DFT results

monoclinic Bi$_2$CrSbS$_6$ [P2$_1$/c, No. 14] was studied in r²SCAN+rVV10 (remark: the magnetic order is undecided), where its largest atomic moment equals 2.74 μB, its magnetisation equals 0.15 T and its lead of parallel spins over the best other order equals 0.0 meV per magnetic atom. Within r2SCAN meta-GGA, tetragonal NbFe$_4$Al$_8$ intermetallic [I4/mmm, No. 139] (remark: the magnetic order is undecided) is found to have a largest atomic moment of 1.87 μB, a magnetisation of 0.42 T, a size of the spin polarisation at Fermi level of 9 % and a lead of parallel spins over the best other order of 5.4 meV per magnetic atom.